Computed values

r2SCAN meta-GGA run on K3LuV2O8 (space group P-3m1) finished: ΔH_f = -2.80 eV per atom
r2SCAN+rVV10 run on Tl2Mo3Te3 (thallium molybdenum telluride) (space group P-6m2) finished: ΔH_f = -0.20 eV per atom
r2SCAN meta-GGA run on Tm2Ir3Al intermetallic (space group P63/mmc) finished: ΔH_f = -1.07 eV per atom
r2SCAN meta-GGA run on OsSbP (space group P21/c) finished: ΔH_f = -0.26 eV per atom
r2SCAN meta-GGA run on NaLi2AsS4 (space group I-42m) finished: ΔH_f = -0.96 eV per atom
r2SCAN+rVV10 run on Be(OH)F (space group P212121) finished: ΔH_f = -2.50 eV per atom
r2SCAN meta-GGA run on Sc3Ni15Rh5P6 (space group R3m) finished: ΔH_f = -0.68 eV per atom
r2SCAN meta-GGA run on Ni12P5 (nickel phosphide) (space group I4/m) finished: ΔH_f = -0.48 eV per atom